According to r2SCAN, Cs$_{2}$Sn(IO$_{3}$)$_{6}$ (space group R$\bar{3}$) has a self-trapped hole (STH) level above E$_{v}$ of 2.16 eV and a self-trapping energy of the hole polaron of 0.62 eV.

At the r2SCAN level, cubic Sc2O3 (space group Ia-3) shows a self-trapped hole (STH) level above E$_{v}$ of 1.54 eV and a self-trapping energy of the hole polaron of 0.44 eV.

At the r2SCAN level, KLiCuPO4 (space group P21212) shows a self-trapped hole (STH) level above E$_{v}$ of 2.52 eV and a self-trapping energy of the hole polaron of 1.37 eV.

According to r2SCAN, Na$_{4}$Mg$_{4}$GaAl$_{3}$H$_{24}$ (space group P$\bar{3}$1c) has a self-trapped hole (STH) level above E$_{v}$ of 3.58 eV and a self-trapping energy of the hole polaron of 1.39 eV.

According to r2SCAN, YScO3 (space group R3c) has a self-trapped hole (STH) level above E$_{v}$ of 1.44 eV and a self-trapping energy of the hole polaron of 0.52 eV.

At the r2SCAN level, Ba2WO5 (space group Pnma) shows a self-trapped hole (STH) level above E$_{v}$ of 2.33 eV and a self-trapping energy of the hole polaron of 0.97 eV.

At the r2SCAN level, Ba2Sr3O(O2)4 (space group C2/m) shows a self-trapped hole (STH) level above E$_{v}$ of 2.31 eV and a self-trapping energy of the hole polaron of 0.98 eV.

At the r2SCAN+rVV10 level, S4O11 (space group P21) shows a self-trapped hole (STH) level above E$_{v}$ of 2.85 eV and a self-trapping energy of the hole polaron of 1.12 eV.

According to r2SCAN, Hg3O(AsO4) (space group P21/c) has a self-trapped hole (STH) level above E$_{v}$ of 0.87 eV and a self-trapping energy of the hole polaron of 0.38 eV.

According to r2SCAN, BaBr$_{2}$F$_{8}$ (space group I$\bar{4}$) has a self-trapped hole (STH) level above E$_{v}$ of 3.21 eV, a self-trapping energy of the hole polaron of 1.34 eV and a hole polaron hopping barrier of 0.55 eV.

According to r2SCAN, Ca$_{9}$CdO$_{10}$ (space group C2/m) has a self-trapped hole (STH) level above E$_{v}$ of 1.23 eV and a self-trapping energy of the hole polaron of 0.51 eV.

According to r2SCAN+rVV10, SbC2N2F5 (space group Cmcm) has a self-trapped hole (STH) level above E$_{v}$ of 3.22 eV and a self-trapping energy of the hole polaron of 0.88 eV.

At the r2SCAN level, Na$_{3}$Ge$_{3}$TaSi$_{2}$O$_{14}$ (space group P1) shows a self-trapped hole (STH) level above E$_{v}$ of 2.60 eV and a self-trapping energy of the hole polaron of 1.08 eV.

At the r2SCAN+rVV10 level, C4H4O4N4 (space group Pna21) shows a self-trapped hole (STH) level above E$_{v}$ of 0.65 eV and a self-trapping energy of the hole polaron of 0.25 eV.

At the r2SCAN+rVV10 level, Cs(H$_{2}$S)(SeH) (space group P2$_{1}$/m) shows a self-trapped hole (STH) level above E$_{v}$ of 1.32 eV and a self-trapping energy of the hole polaron of 0.56 eV.

At the r2SCAN+rVV10 level, Ba$_{2}$SiTe$_{2}$S$_{2}$ (space group P2$_{1}$/m) shows a self-trapped hole (STH) level above E$_{v}$ of 0.72 eV and a self-trapping energy of the hole polaron of 0.05 eV.

At the r2SCAN level, SiO2 (space group Pm-3m) shows a self-trapped hole (STH) level above E$_{v}$ of 2.00 eV and a self-trapping energy of the hole polaron of 0.70 eV.

According to r2SCAN+rVV10, Rb$_{31}$Ga(BF$_{4}$)$_{2}$Br$_{24}$Cl$_{6}$ (space group Cmm2) has a self-trapped hole (STH) level above E$_{v}$ of 3.06 eV and a self-trapping energy of the hole polaron of 1.46 eV.

At the r2SCAN level, BaNb$_{2}$O$_{6}$ (space group Pbam) shows a self-trapped hole (STH) level above E$_{v}$ of 1.59 eV and a self-trapping energy of the hole polaron of 0.46 eV.

At the r2SCAN level, SrGa$_{12}$O$_{19}$ (space group P6$_{3}$/mmc) shows a self-trapped hole (STH) level above E$_{v}$ of 1.63 eV and a self-trapping energy of the hole polaron of 0.57 eV.

At the r2SCAN level, Sr$_{2}$BiVO$_{6}$ (space group Cmc2$_{1}$) shows a self-trapped hole (STH) level above E$_{v}$ of 1.01 eV and a self-trapping energy of the hole polaron of 0.44 eV.

At the r2SCAN level, Sc$_{3}$O$_{4}$F (space group C2/m) shows a self-trapped hole (STH) level above E$_{v}$ of 1.94 eV and a self-trapping energy of the hole polaron of 0.73 eV.

At the r2SCAN level, NaAu(SO$_{4}$)$_{2}$ (space group P2$_{1}$/c) shows a self-trapped hole (STH) level above E$_{v}$ of 1.60 eV and a self-trapping energy of the hole polaron of 0.57 eV.

At the r2SCAN level, BaSi4O9 (space group P-6c2) shows a self-trapped hole (STH) level above E$_{v}$ of 1.93 eV and a self-trapping energy of the hole polaron of 0.68 eV.

According to r2SCAN, BiV$_{3}$O$_{9}$ (space group C222$_{1}$) has a self-trapped hole (STH) level above E$_{v}$ of 1.39 eV and a self-trapping energy of the hole polaron of 0.57 eV.

At the r2SCAN level, Ca8Ga12O25(O2) (space group Cmm2) shows a self-trapped hole (STH) level above E$_{v}$ of 2.81 eV, a self-trapping energy of the hole polaron of 1.39 eV and a depth of the self-trapped hole level on O of 2.81 eV.

At the r2SCAN level, Mg$_{2}$HgCdS$_{4}$ (space group I$\bar{4}$2m) shows a self-trapped hole (STH) level above E$_{v}$ of 0.89 eV and a self-trapping energy of the hole polaron of 0.03 eV.

At the r2SCAN level, MgZnO2 (space group Pna21) shows a self-trapped hole (STH) level above E$_{v}$ of 0.76 eV and a self-trapping energy of the hole polaron of 0.22 eV.

According to r2SCAN, Rb$_{13}$K$_{4}$CuC$_{18}$O$_{18}$N$_{18}$ (space group C2) has a self-trapped hole (STH) level above E$_{v}$ of 3.21 eV and a self-trapping energy of the hole polaron of 1.63 eV.

At the r2SCAN level, Li2MgO2 (space group Ibca) shows a self-trapped hole (STH) level above E$_{v}$ of 2.09 eV and a self-trapping energy of the hole polaron of 0.85 eV.

According to r2SCAN, Zn$_{3}$V$_{2}$O$_{8}$ (space group P2$_{1}$/c) has a self-trapped hole (STH) level above E$_{v}$ of 1.65 eV and a self-trapping energy of the hole polaron of 0.52 eV.

According to r2SCAN, Bi$_{3}$GaO$_{6}$ (space group Cmc2$_{1}$) has a self-trapped hole (STH) level above E$_{v}$ of 1.43 eV and a self-trapping energy of the hole polaron of 0.50 eV.